Calculated properties

Q: What does PBEsol give for tetragonal CsNaBr2 (P4/nmm, No. 129) (-1.5% isotropic strain within the (001) plane)?
A: The m_h* (harmonic average over directions) is 1.168 m_e, the strain energy per atom is 1.881 meV atom⁻¹ and the mean biaxial stress (tension positive) is -0.529 GPa.

Q: What does GFN1-xTB (tight binding) give for monoclinic WMo3S7Te (Pm, No. 6) (remark: doubtful: it relaxed to a cell whose proportions differ from the given one's by over 8%)?
A: The m_h* (harmonic average over directions) is 1.650 m_e.

Task: estimate the LDA result for monoclinic Y6ScInN8 (P2/m, No. 10).
Answer: m_h* (harmonic average over directions) 0.425 m_e

Task: estimate the r²SCAN result for tetragonal Cs2TiWN4 (I-4, No. 82) (remark: doubtful).
Answer: m_h* (harmonic average over directions) 0.601 m_e

Task: estimate the rVV10 result for triclinic C4H4GaI3N2 (P-1, No. 2) (remark: doubtful).
Answer: m_h* (harmonic average over directions) 1.686 m_e

Task: estimate the PBEsol result for CsHgGaF6 (P312) (remark: doubtful: two programs disagree under PBEsol).
Answer: m_h* (harmonic average over directions) 8.457 m_e

Q: What does r²SCAN give for orthorhombic Na2SnI4 (Cmmm, No. 65) (remark: doubtful)?
A: The m_h* (harmonic average over directions) is 1.011 m_e.

Task: estimate the LDA result for trigonal GaAlP2 (P3m1, No. 156) (+2% isotropic strain within the (0001) plane).
Answer: m_h* (harmonic average over directions) 0.286 m_e, strain energy per atom 9.636 meV atom⁻¹ and mean biaxial stress (tension positive) 3.802 GPa